First-principles data

W on Hf's site in 1T-HfS2 (space group P-3m1) was studied in DD-RSH-CAM, where its distance from the W atom to its nearest neighbour, S (charge -1) equals 2.50 Å and its displacement of the W atom from the lattice site (charge -1) equals 0.00 Å.
Within r²SCAN+rVV10, interstitial tungsten in 2H-molybdenum disulphide (remark: this charge state isn't settled) is found to have a distance from the W atom to its nearest neighbour, S (charge +2) of 2.42 Å, a distance from the W atom to its nearest neighbour, S (charge +1) of 2.41 Å, a distance from the W atom to its nearest neighbour, S (charge 0) of 2.23 Å and a distance from the W atom to its nearest neighbour, S (charge -1) of 2.22 Å.